Calculated properties

crystal; symmetry; theory; result; experiment
TiSbP3; Pm, #6; PBEsol; "density 4.794 g/cm³; mean distance to the nearest neighbour 2.364 Å; lattice constant a 5.340 Å; lattice constant b 3.226 Å; lattice constant c 5.727 Å; β of the conventional cell 112.8 °"; -
Fe6AlGaSi4; P6/mmm, #191; PBEsol; "density 5.773 g/cm³; mean distance to the nearest neighbour 2.369 Å; lattice constant a 4.896 Å; lattice constant c 7.541 Å; mean distance from Ga to its 6 nearest neighbours 2.448 Å; mean distance from Al to its 6 nearest neighbours 2.448 Å"; -
EuIr2; Fd-3m, #227; PBEsol; "density 16.56 g/cm³; mean distance to the nearest neighbour 2.823 Å; lattice constant a 7.550 Å; mean distance from Ir to its 6 nearest neighbours 2.669 Å"; a = 7.566 Å (C15 Laves phase (Cu2Mg type))
La3Al5SnO14; P321, #150; HSE06; "density 5.091 g/cm³; mean distance to the nearest neighbour 1.860 Å; lattice constant a 8.168 Å; lattice constant c 5.048 Å; mean distance from Al to its 4 nearest neighbours 1.767 Å"; -
TiNb3Mo2Al4; P1, #1; r2SCAN; "density 6.394 g/cm³; mean distance to the nearest neighbour 2.671 Å; lattice constant a 5.308 Å; lattice constant b 5.310 Å; lattice constant c 6.946 Å; mean distance from Ti to its 14 nearest neighbours 2.949 Å"; -
KNaLiAu3P2; R3m, #160; PBEsol; "density 6.892 g/cm³; mean distance to the nearest neighbour 2.612 Å; lattice constant a 5.752 Å; lattice constant c 18.21 Å; mean distance from Na to its 14 nearest neighbours 3.322 Å; mean distance from Li to its 14 nearest neighbours 3.327 Å"; -
Hf7Ta; Im-3m; r2SCAN; "density 13.81 g/cm³; mean distance to the nearest neighbour 3.034 Å; lattice constant a 7.006 Å; mean distance from Ta to its 8 nearest neighbours 3.034 Å; mean distance from Hf to its 8 nearest neighbours 3.034 Å"; -
ordered Zr1.5Ti0.5Ge; Fmm2, #42; r2SCAN; "density 6.759 g/cm³; mean distance to the nearest neighbour 2.760 Å; lattice constant a 5.335 Å; lattice constant b 9.190 Å; lattice constant c 9.357 Å; mean distance from Zr to its 15 nearest neighbours 3.199 Å"; -